We ran r²SCAN on AlC$_{2}$SV$_{4}$ (P-6m2, no. 187) and found that its magnetic moment is 0.00 μB per atom.

When LaNiO$_{6}$RaRu (I-4, no. 82) is calculated with r²SCAN+U, the magnetic moment is 0.00 μB per atom.

We ran r²SCAN on Ti5Co4Pd (P4/mmm) and found that its magnetic moment is 0.00 μB per atom.

When Cl$_{6}$LiTl$_{2}$Yb (P2$_{1}$/c, no. 14) is calculated with r²SCAN+rVV10, the magnetic moment is 0.10 μB per atom.

We ran r²SCAN on Co$_{2}$In$_{5}$Sc$_{4}$ (P2/m, no. 10) and found that its magnetic moment is 0.09 μB per atom.

We ran r²SCAN on BFe$_{3}$Pa (Pm-3m, no. 221) and found that its magnetic moment is 0.38 μB per atom.

We ran r²SCAN on CoGaIrMn (F-43m, no. 216) and found that its magnetic moment is 0.00 μB per atom.

We ran r²SCAN on Co$_{2}$Y$_{2}$Zn (P4/mbm, no. 127) and found that its magnetic moment is 0.00 μB per atom.